Calculated properties

We ran PBEsol on RhIr3P4S4 in R3 and found that its mean electronic relative permittivity is 15.08 and its long-wavelength refractive index (mean over directions) is 3.883. When RhNaS2 in P-3m1 (+2% axial strain in the [11-20] direction) is calculated with PBEsol (remark: doubtful), the mean electronic relative permittivity is 11.57 and the long-wavelength refractive index (mean over directions) is 3.401. We ran GAM on tetragonal silicon disulfide and found that its mean electronic relative permittivity is 4.669, its long-wavelength refractive index (mean over directions) is 2.161 and its birefringence (extraordinary less ordinary index) is 0.039. When NbTaCa2O7 in Cm is calculated with PBEsol, the mean electronic relative permittivity is 3.526 and the long-wavelength refractive index (mean over directions) is 1.878. When Ba4Se2STe in Pmmm is calculated with PBEsol, the mean electronic relative permittivity is 5.619 and the long-wavelength refractive index (mean over directions) is 2.370. We ran AK13 on MgLi2Sr2O2Se2 in I4/mmm and found that its mean electronic relative permittivity is 3.943, its long-wavelength refractive index (mean over directions) is 1.986 and its birefringence (extraordinary less ordinary index) is 0.038. When ZnK2RbCsP2 in R3m is calculated with PBEsol (remark: doubtful), the mean electronic relative permittivity is 4.909 and the long-wavelength refractive index (mean over directions) is 2.216. We ran PBEsol on BeSe2 in Pa-3 (remark: doubtful) and found that its mean electronic relative permittivity is 14.14 and its long-wavelength refractive index (mean over directions) is 3.760. When RbScO2 in P63/mmc is calculated with PBEsol+U (remark: doubtful), the mean electronic relative permittivity is 4.100 and the long-wavelength refractive index (mean over directions) is 2.025. We ran LDA+U on Zn2SnSiO6 in R3 and found that its mean electronic relative permittivity is 4.289, its long-wavelength refractive index (mean over directions) is 2.071 and its birefringence (extraordinary less ordinary index) is -0.021. When InBiSb2O6 in Pc is calculated with PBEsol, the mean electronic relative permittivity is 5.040 and the long-wavelength refractive index (mean over directions) is 2.245. We ran PBEsol on Al2CdSeTe3 in P1 and found that its mean electronic relative permittivity is 7.987 and its long-wavelength refractive index (mean over directions) is 2.826. When VLi3S2Se2 in Cmm2 is calculated with PBEsol, the mean electronic relative permittivity is 3.511 and the long-wavelength refractive index (mean over directions) is 1.874. We ran PBEsol on AlGaHgSeTe3 in P1 (remark: doubtful) and found that its mean electronic relative permittivity is 10.18 and its long-wavelength refractive index (mean over directions) is 3.191. We ran PBEsol on palladium tetrafluoride in Fdd2 ((001) biaxial strain, ε = +0.8%) (remark: doubtful) and found that its mean electronic relative permittivity is 5.155 and its long-wavelength refractive index (mean over directions) is 2.270. We ran N12 on Ir4Sb3AsSe4 in R3 and found that its mean electronic relative permittivity is 18.20 and its long-wavelength refractive index (mean over directions) is 4.266. We ran PBEsol+D3(BJ)-ATM on Mg2Rb2H4ClF in I4/mmm and found that its mean electronic relative permittivity is 3.407, its long-wavelength refractive index (mean over directions) is 1.846 and its birefringence (extraordinary less ordinary index) is -0.076. When cubic CaSiO3 perovskite in Pm-3m is calculated with AM05, the mean electronic relative permittivity is 3.826, the long-wavelength refractive index (mean over directions) is 1.956 and the birefringence (extraordinary less ordinary index) is 0.000. When CaSiO3 (phase not stated) is measured, the refractive index is 1.63 (powder). When CaSiO3 (wollastonite, triclinic, P-1) is measured, the size of the birefringence is 0.014 (at 589 nm, natural mineral). We ran r²SCAN on NaAuBaTeSe in P2 and found that its mean electronic relative permittivity is 5.374 and its long-wavelength refractive index (mean over directions) is 2.318. When Ca4ClF3At4 in I-42m is calculated with r2SCAN+D3(BJ)-ATM, the mean electronic relative permittivity is 4.015, the long-wavelength refractive index (mean over directions) is 2.004 and the birefringence (extraordinary less ordinary index) is -0.142. When Au3K2CsBr6 in C2/m is calculated with PBEsol, the mean electronic relative permittivity is 2.522 and the long-wavelength refractive index (mean over directions) is 1.588. We ran PBEsol on ScHg2AgSe4 in I-42m (remark: doubtful) and found that its mean electronic relative permittivity is 9.682 and its long-wavelength refractive index (mean over directions) is 3.111. We ran r²SCAN on RbIn2IBr2 in I4/mmm and found that its mean electronic relative permittivity is 4.250 and its long-wavelength refractive index (mean over directions) is 2.062. When Li2RbCs3P2 in Pm (+3% [100] uniaxial strain, lateral dimensions fixed) is calculated with PBEsol (remark: doubtful), the mean electronic relative permittivity is 6.447 and the long-wavelength refractive index (mean over directions) is 2.539.